Simulation summary

With DFT (r2SCAN), we obtain for Ag2CdSnTe4 [P-42m] a net moment of 0.00 μB per atom.